DFT results

Within r2SCAN meta-GGA, an O atom (bonded to 3 In and 1 Zn; 3.66 Å from the defect) at an O vacancy (charge 0; the missing O was bonded to 1 In and 3 Zn; nearest metals In at 1.5 Å, Zn at 2.0 Å, Zn at 2.1 Å, Zn at 2.2 Å and Ga at 3.9 Å) in InGaZnO4 in the amorphous phase (remark: not checked against measurements; a learned potential made the glass; with the core hole its sign may differ) is found to have an initial-state O 1s core-level binding energy shift relative to the O average in the defect-free film of 0.15 eV and a ΔEB(O 1s, initial state) with respect to the same site in the defect-free cell of 0.03 eV. Within r2SCAN meta-GGA, an O atom (bonded to 3 In and 1 Ga; 3.24 Å from the defect) at interstitial H (charge -1; as H on metal; nearest metals In at 1.8 Å, In at 2.1 Å, In at 2.9 Å, In at 2.9 Å and In at 3.2 Å) in a-In–Ga–Zn–O with cation ratio In:Ga:Zn = 10:1:1 (remark: not checked against measurements; a learned potential made the glass; usually not the lowest form at this charge; without the cell's charged background, about 0.2 eV higher per unit of positive charge; with the core hole its sign may differ) is found to have an initial-state O 1s core-level binding energy shift relative to the O average in the defect-free film of 0.51 eV and a ΔEB(O 1s, initial state) with respect to the same site in the defect-free cell of -0.18 eV. Within r2SCAN meta-GGA, an O atom (bonded to 2 In and 2 Ga; 3.96 Å from the defect) at interstitial H (charge -1; as H on metal; nearest metals Ga at 1.7 Å, Zn at 1.8 Å, Zn at 2.7 Å, Ga at 3.0 Å and Ga at 3.1 Å) in a-In–Ga–Zn–O with cation ratio In:Ga:Zn = 2:2:1 (remark: not checked against measurements; a learned potential made the glass; usually not the lowest form at this charge; without the cell's charged background, about 0.2 eV higher per unit of positive charge; with the core hole its sign may differ) is found to have an initial-state O 1s core-level binding energy shift relative to the O average in the defect-free film of -0.26 eV and a ΔEB(O 1s, initial state) with respect to the same site in the defect-free cell of -0.03 eV. An O atom (bonded to 2 Ga and 1 Zn; to 1 In and 2 Ga without the defect; 1.88 Å from the defect) at interstitial H (charge -1; as a hydroxyl; nearest metals Zn at 2.2 Å, In at 2.5 Å, In at 2.7 Å, Ga at 3.3 Å and Ga at 3.3 Å) in a-In–Ga–Zn–O with cation ratio In:Ga:Zn = 3:1:2 was studied in r2SCAN meta-GGA (remark: not checked against measurements; a learned potential made the glass; the structure isn't a minimum in HSE06; it may ionize in a larger cell; metals trap two of the electrons, and in HSE06 such forms are almost never as stable as charge +1; includes a lasting rearrangement of the glass; without the cell's charged background, about 0.2 eV higher per unit of positive charge; with the core hole its sign may differ), where its initial-state O 1s core-level binding energy shift relative to the O average in the defect-free film equals 0.32 eV and its ΔEB(O 1s, initial state) with respect to the same site in the defect-free cell equals -0.06 eV. An O atom (bonded to 3 Ga; to 4 Ga without the defect; 2.96 Å from the defect) at interstitial H (charge +1; as a hydroxyl; nearest metals Ga at 2.5 Å, Ga at 2.6 Å, In at 2.7 Å, Ga at 2.7 Å and In at 2.9 Å) in amorphous InGaO_x (In/Ga = 1/2) was studied in r2SCAN meta-GGA (remark: not checked against measurements; a learned potential made the glass; includes a lasting rearrangement of the glass; without the cell's charged background, about 0.2 eV higher per unit of positive charge; with the core hole its sign may differ), where its initial-state O 1s core-level binding energy shift relative to the O average in the defect-free film equals 0.18 eV and its ΔEB(O 1s, initial state) with respect to the same site in the defect-free cell equals 0.17 eV. An O atom (bonded to 2 In, 1 Ga and 1 Zn; 2.78 Å from the defect) at an O vacancy holding one H (charge +1; as H on metal; the missing O was bonded to 2 In, 1 Ga and 1 Zn; nearest metals In at 2.1 Å, Ga at 2.1 Å, In at 2.2 Å, Zn at 2.4 Å and Zn at 3.4 Å) in a-In–Ga–Zn–O with cation ratio In:Ga:Zn = 4:1:1 was studied in r2SCAN meta-GGA (remark: not checked against measurements; a learned potential made the glass; without the cell's charged background, about 0.2 eV higher per unit of positive charge; with the core hole its sign may differ), where its initial-state O 1s core-level binding energy shift relative to the O average in the defect-free film equals 1.12 eV and its ΔEB(O 1s, initial state) with respect to the same site in the defect-free cell equals 0.60 eV. Within r2SCAN meta-GGA, an O atom (bonded to 3 Ga; 3.18 Å from the defect) at interstitial H (charge +1; as a hydroxyl; nearest metals Ga at 2.4 Å, Zn at 2.5 Å, Ga at 3.1 Å, In at 3.2 Å and Zn at 3.7 Å) in a-In–Ga–Zn–O with cation ratio In:Ga:Zn = 3:2:1 (remark: not checked against measurements; a learned potential made the glass; without the cell's charged background, about 0.2 eV higher per unit of positive charge; with the core hole its sign may differ) is found to have an initial-state O 1s core-level binding energy shift relative to the O average in the defect-free film of 0.28 eV and a ΔEB(O 1s, initial state) with respect to the same site in the defect-free cell of 0.08 eV. Within r2SCAN meta-GGA, an O atom (bonded to 3 In and 1 Zn; 2.90 Å from the defect) at an O vacancy (charge 0; the missing O was bonded to 2 In and 2 Zn; nearest metals In at 1.8 Å, Zn at 2.0 Å, Zn at 2.1 Å, In at 2.4 Å and Zn at 3.2 Å) in a-In–Ga–Zn–O with cation ratio In:Ga:Zn = 3:1:1 (remark: not checked against measurements; a learned potential made the glass; with the core hole its sign may differ) is found to have an initial-state O 1s core-level binding energy shift relative to the O average in the defect-free film of 0.26 eV and a ΔEB(O 1s, initial state) with respect to the same site in the defect-free cell of 0.14 eV.